{"compound": "MgTiZn (001) surface", "space_group": "P4/nmm", "system": "slab thickness = 10.3 Å", "method": "DFT-r2SCAN", "theoretical band gap Eg [eV]": 0.00}
{"compound": "LaNi2Ga", "system": "(10-10) film, about 11 Å thick (on the ordered crystal's own axes), with Lu for the outermost La", "method": "DFT-HSE06", "theoretical band gap Eg [eV]": 0.00}